At the HSE06 level, an As dangling bond (backed by one Al, one Ga and one In) with added S near the interface of Al2O3 on As-terminated In0.5Ga0.5As(001) (0.8 Å into the In0.5Ga0.5As from interface 2, the lower As-terminated (001) face of In0.5Ga0.5As against Al2O3) (remark: one site in one model; the defect moves or rebonds away from this site; the site was built around H, so may be tight; a lower structure may be missing; the passivant also bonds to other atoms; a nearby site is lower; a lower state of another sort isn't counted; not checked against measurements) shows a passivation reaction energy (negative if exothermic) exchanging atoms with orthorhombic S8 (Fermi level at mid-gap of In0.5Ga0.5As) of -0.38 eV and a passivation reaction energy (negative if exothermic) from H2S, releasing H2 (Fermi level at mid-gap of In0.5Ga0.5As) of 0.04 eV.
According to HSE06, an O vacancy with added S near the interface of nitrided SiO2 on the polar faces of 4H-SiC (0.9 Å from interface 1 on the nitrided amorphous SiO2 side, Si face (0001) of 4H-SiC) (remark: one site in one model; not checked against measurements) has a passivation reaction energy (negative if exothermic) exchanging atoms with orthorhombic S8 (Fermi level at mid-gap of 4H-SiC) of -1.88 eV and a passivation reaction energy (negative if exothermic) from H2S, releasing H2 (Fermi level at mid-gap of 4H-SiC) of -1.45 eV.